Computed values

crystal, space group, theory, remark, elastic constant C44 [GPa], largest spin moment on one atom [μB], Poisson's ratio (Hill average), longitudinal speed of sound in a polycrystal [km/s], transverse speed of sound in a polycrystal [km/s], elastic Debye temperature [K], measured
MnSe (manganese selenide), P6_3/mmc, r²SCAN, not the ground state; doubtful: it relaxed to a cell whose proportions differ from the given one's by over 8%, 23.90, 4.498, 0.321, 4.585, 2.354, 285.9, "MnSe (cubic, Fm-3m): Debye temperature = 360 K"